Hf(OEt)4 adsorbed on amorphous SiO2 with 4.1 OH per nm², coverage 0.34 per nm², intact by r²SCAN+rVV10 (remark: this method missed its lab check; one small patch, and a learned potential made the glass; counts from the monomer, though the vapour can be largely dimers; the surface is metastable, as it has a lower form; at best metastable, as a reacted form is lower in r2SCAN+rVV10) -> E_ads (negative for stable adsorption) -1.52 eV
CF4/Si(100)-(2×1)-Cl (one Cl bonded to each dimer atom), associative (non-dissociative) adsorption at 0.85 nm⁻² by ωB97M-V//r²SCAN+rVV10 (remark: not checked against measurements) -> E_ads (negative for stable adsorption) -0.14 eV
CH3CH2CH3(ads) on Ru(10-15) by optB88-vdW//rev-vdW-DF2 (remark: the same calculation in rev-vdW-DF2 missed its lab check) -> adsorption energy (negative values indicate binding) -0.67 eV, formation energy referenced to gas-phase CH4 and H2 0.66 eV
N2H4 on F-precovered Mo(110) (7.1 F/nm²), in-plane cell area 1.12 nm² by optB88-vdW//rev-vdW-DF2 (remark: the same calculation in rev-vdW-DF2 missed its lab check on clean surfaces; the layer rearranges into a higher form than its reference, and a lower one may exist) -> adsorption energy (negative values indicate binding) -1.82 eV, coverage-induced change in adsorption energy from the clean surface (positive if weaker) -0.11 eV